First-principles data

Within r²SCAN+rVV10, a t-HfO₂ (001) slab in vacuum (P42/nmc, 8 cation layers) (bare slab, lateral cell dimensions optimized, areas based on the original cut, indices in the 3.6 × 3.6 × 5.2 Å basis) (remark: not checked against measurements; the film left that phase as it relaxed, and what it became depends on the search) is found to have a lower principal in-plane strain from the bulk's lattice (positive if tensile) of -6.10 %, a higher principal in-plane strain from the bulk's lattice (positive if tensile) of 7.32 % and an energy gained by relaxing the in-plane lattice of 113.6 meV per cation.